Simulation summary

rhombohedral Ba3Sr2Fe3O12 in #146 by the learned potential PET-OMATPES, at its own relaxed structure and not DFT's → mean atomic volume of the MLFF-optimized structure 14.12 Å³/atom, formation energy from a machine learning potential at its own optimized geometries -2.343 eV per atom, MLIP energy above competing phases (MLIP-relaxed structures) -12 meV per atom
trigonal Cs3KFeSe3 in #159 by the learned potential PET-OMATPES, at its own relaxed structure and not DFT's → mean atomic volume of the MLFF-optimized structure 40.30 Å³/atom, formation energy from a machine learning potential at its own optimized geometries -1.128 eV per atom, MLIP energy above competing phases (MLIP-relaxed structures) 26 meV per atom
orthorhombic Na6Ag4Hg2S7 in #44 by the learned potential PET-MAD, at its own relaxed structure and not DFT's → mean atomic volume of the MLFF-optimized structure 22.39 Å³/atom, formation energy from a machine learning potential at its own optimized geometries -0.709 eV per atom, MLIP energy above competing phases (MLIP-relaxed structures) 46 meV per atom
tetragonal Sc16Ge7C6 in #81 by the learned potential PET-MAD, at its own relaxed structure and not DFT's → mean atomic volume of the MLFF-optimized structure 16.79 Å³/atom, formation energy from a machine learning potential at its own optimized geometries -0.671 eV per atom, MLIP energy above competing phases (MLIP-relaxed structures) 186 meV per atom
MgNi2H6 in C2/m by the learned potential PET-OMATPES, at its own relaxed structure and not DFT's → mean atomic volume of the MLFF-optimized structure 7.35 Å³/atom, formation energy from a machine learning potential at its own optimized geometries -0.081 eV per atom, MLIP energy above competing phases (MLIP-relaxed structures) 52 meV per atom
trigonal Ba4SrCu8 in #164 by the learned potential PET-MAD, at its own relaxed structure and not DFT's → mean atomic volume of the MLFF-optimized structure 33.26 Å³/atom, formation energy from a machine learning potential at its own optimized geometries 0.027 eV per atom, MLIP energy above competing phases (MLIP-relaxed structures) 93 meV per atom
orthorhombic RbMn2F7 in #64 by the learned potential PET-OMATPES, at its own relaxed structure and not DFT's → mean atomic volume of the MLFF-optimized structure 12.78 Å³/atom, formation energy from a machine learning potential at its own optimized geometries -2.848 eV per atom, MLIP energy above competing phases (MLIP-relaxed structures) 119 meV per atom
Ta4AsTe5 in C2/m by the learned potential PET-MAD, at its own relaxed structure and not DFT's → mean atomic volume of the MLFF-optimized structure 26.74 Å³/atom, formation energy from a machine learning potential at its own optimized geometries -0.425 eV per atom, MLIP energy above competing phases (MLIP-relaxed structures) 44 meV per atom
tetragonal CePt4Be4 in #129 by the learned potential PET-OMATPES, at its own relaxed structure and not DFT's → mean atomic volume of the MLFF-optimized structure 13.85 Å³/atom, formation energy from a machine learning potential at its own optimized geometries -0.868 eV per atom, MLIP energy above competing phases (MLIP-relaxed structures) 42 meV per atom
orthorhombic BaNbF7 in #38 by the learned potential PET-MAD, at its own relaxed structure and not DFT's → mean atomic volume of the MLFF-optimized structure 14.37 Å³/atom, formation energy from a machine learning potential at its own optimized geometries -3.725 eV per atom, MLIP energy above competing phases (MLIP-relaxed structures) 37 meV per atom
orthorhombic YMnV2O6 in #26 by the learned potential PET-OMATPES, at its own relaxed structure and not DFT's → mean atomic volume of the MLFF-optimized structure 10.58 Å³/atom, formation energy from a machine learning potential at its own optimized geometries -2.835 eV per atom, MLIP energy above competing phases (MLIP-relaxed structures) 18 meV per atom
trigonal Ni3TiTe6 in #163 by the learned potential PET-OMATPES, at its own relaxed structure and not DFT's → mean atomic volume of the MLFF-optimized structure 22.54 Å³/atom, formation energy from a machine learning potential at its own optimized geometries -0.362 eV per atom, MLIP energy above competing phases (MLIP-relaxed structures) 60 meV per atom
triclinic KTlGe2S6 in #1 by the learned potential PET-MAD, at its own relaxed structure and not DFT's → mean atomic volume of the MLFF-optimized structure 26.01 Å³/atom, formation energy from a machine learning potential at its own optimized geometries -0.600 eV per atom, MLIP energy above competing phases (MLIP-relaxed structures) 36 meV per atom
cubic SmCd4In in #216 by the learned potential PET-OMat, at its own relaxed structure and not DFT's → mean atomic volume of the MLFF-optimized structure 25.45 Å³/atom, formation energy from a machine learning potential at its own optimized geometries -0.103 eV per atom, MLIP energy above competing phases (MLIP-relaxed structures) 166 meV per atom
orthorhombic Sr2Ni2GeP in #62 by the learned potential PET-OMATPES, at its own relaxed structure and not DFT's → mean atomic volume of the MLFF-optimized structure 21.28 Å³/atom, formation energy from a machine learning potential at its own optimized geometries -0.579 eV per atom, MLIP energy above competing phases (MLIP-relaxed structures) 185 meV per atom
orthorhombic LaCuMgTe3 in #63 by the learned potential PET-MAD, at its own relaxed structure and not DFT's → mean atomic volume of the MLFF-optimized structure 27.16 Å³/atom, formation energy from a machine learning potential at its own optimized geometries -1.134 eV per atom, MLIP energy above competing phases (MLIP-relaxed structures) 58 meV per atom
Tb2Os2CuSi in C2/m by the learned potential PET-OMat, at its own relaxed structure and not DFT's → mean atomic volume of the MLFF-optimized structure 17.41 Å³/atom, formation energy from a machine learning potential at its own optimized geometries -0.419 eV per atom, MLIP energy above competing phases (MLIP-relaxed structures) 79 meV per atom
tetragonal Ba2CuO2F2 in #139 by the learned potential PET-MAD, at its own relaxed structure and not DFT's → mean atomic volume of the MLFF-optimized structure 15.98 Å³/atom, formation energy from a machine learning potential at its own optimized geometries -2.865 eV per atom, MLIP energy above competing phases (MLIP-relaxed structures) 9 meV per atom
CuTi2O5 in C2/c by the learned potential PET-MAD, at its own relaxed structure and not DFT's → mean atomic volume of the MLFF-optimized structure 10.40 Å³/atom, formation energy from a machine learning potential at its own optimized geometries -2.593 eV per atom, MLIP energy above competing phases (MLIP-relaxed structures) 92 meV per atom
rhombohedral Li2CaPt in #166 by the learned potential PET-MAD, at its own relaxed structure and not DFT's → mean atomic volume of the MLFF-optimized structure 18.42 Å³/atom, formation energy from a machine learning potential at its own optimized geometries -0.439 eV per atom, MLIP energy above competing phases (MLIP-relaxed structures) 127 meV per atom
hexagonal RbNbF6 (rubidium hexafluoroniobate(V)) in #187 by the learned potential PET-MAD, at its own relaxed structure and not DFT's → mean atomic volume of the MLFF-optimized structure 17.88 Å³/atom, formation energy from a machine learning potential at its own optimized geometries -3.303 eV per atom, MLIP energy above competing phases (MLIP-relaxed structures) 119 meV per atom
cubic CeNiPt6 in #225 by the learned potential PET-OMATPES, at its own relaxed structure and not DFT's → mean atomic volume of the MLFF-optimized structure 16.20 Å³/atom, formation energy from a machine learning potential at its own optimized geometries -0.480 eV per atom, MLIP energy above competing phases (MLIP-relaxed structures) 144 meV per atom
hexagonal Pa3CuSb5 in #193 by the learned potential PET-MAD, at its own relaxed structure and not DFT's → mean atomic volume of the MLFF-optimized structure 24.52 Å³/atom, formation energy from a machine learning potential at its own optimized geometries -0.595 eV per atom, MLIP energy above competing phases (MLIP-relaxed structures) 74 meV per atom
TiTcRuAs in P4/nmm by the learned potential PET-MAD, at its own relaxed structure and not DFT's → mean atomic volume of the MLFF-optimized structure 14.04 Å³/atom, formation energy from a machine learning potential at its own optimized geometries -0.510 eV per atom, MLIP energy above competing phases (MLIP-relaxed structures) 100 meV per atom
LaAcN3 in I213 by the learned potential PET-MAD, at its own relaxed structure and not DFT's → mean atomic volume of the MLFF-optimized structure 15.77 Å³/atom, formation energy from a machine learning potential at its own optimized geometries -0.930 eV per atom, MLIP energy above competing phases (MLIP-relaxed structures) 266 meV per atom
monoclinic Ni2Ac3W2O12 in #6 by the learned potential PET-OMATPES, at its own relaxed structure and not DFT's → mean atomic volume of the MLFF-optimized structure 13.29 Å³/atom, formation energy from a machine learning potential at its own optimized geometries -2.662 eV per atom, MLIP energy above competing phases (MLIP-relaxed structures) 80 meV per atom
cubic MgFeCoGa in #216 by the learned potential PET-OMATPES, at its own relaxed structure and not DFT's → mean atomic volume of the MLFF-optimized structure 13.22 Å³/atom, formation energy from a machine learning potential at its own optimized geometries 0.015 eV per atom, MLIP energy above competing phases (MLIP-relaxed structures) 217 meV per atom
monoclinic Ba4Zn2Fe2O9 in #5 by the learned potential PET-OMATPES, at its own relaxed structure and not DFT's → mean atomic volume of the MLFF-optimized structure 15.62 Å³/atom, formation energy from a machine learning potential at its own optimized geometries -2.264 eV per atom, MLIP energy above competing phases (MLIP-relaxed structures) 36 meV per atom
monoclinic Cs3CuCoO5 in #4 by the learned potential PET-OMATPES, at its own relaxed structure and not DFT's → mean atomic volume of the MLFF-optimized structure 21.88 Å³/atom, formation energy from a machine learning potential at its own optimized geometries -1.249 eV per atom, MLIP energy above competing phases (MLIP-relaxed structures) 49 meV per atom
orthorhombic Fe2BrF5 in #44 by the learned potential PET-OMATPES, at its own relaxed structure and not DFT's → mean atomic volume of the MLFF-optimized structure 14.65 Å³/atom, formation energy from a machine learning potential at its own optimized geometries -2.169 eV per atom, MLIP energy above competing phases (MLIP-relaxed structures) 81 meV per atom
orthorhombic Na3Ni2S2O8F3 in #42 by the learned potential PET-OMATPES, at its own relaxed structure and not DFT's → mean atomic volume of the MLFF-optimized structure 11.95 Å³/atom, formation energy from a machine learning potential at its own optimized geometries -1.943 eV per atom, MLIP energy above competing phases (MLIP-relaxed structures) 2 meV per atom
Ca5Mg2Ru9B2 in P-6m2 by the learned potential PET-MAD, at its own relaxed structure and not DFT's → mean atomic volume of the MLFF-optimized structure 16.96 Å³/atom, formation energy from a machine learning potential at its own optimized geometries -0.039 eV per atom, MLIP energy above competing phases (MLIP-relaxed structures) 114 meV per atom